Computed values

When Al2 Ge2 O7 (C2/c) (at T = 300 K) is calculated with r2SCAN, the frequency below which heat is carried (50%) is 62 cm-1 and the frequency below which heat is carried (90%) is 204 cm-1.

We ran r2SCAN + SOC on cubic copper(I) nitride (remark: The undoped crystal's own electrons and holes change the coefficient by 10 μV/K or more up to 10¹⁸ per cm³ at 300 K, up to 10²⁰ at 600 K and up to 10²⁰ at 900 K, and the second set's often at heavier doping and lower temperature too. Those values, of which some even have their sign reversed, hang on the gap, and on giving electrons and holes the same relaxation time. r2SCAN usually makes a gap too narrow. HSE06 gives these bands a gap of 0.76 eV) and found that its undoped carriers of each sign (300 K) is 5.2e+17 per cm³, its undoped carriers of each sign (600 K) is 1.1e+19 per cm³ and its undoped carriers of each sign (900 K) is 4.2e+19 per cm³.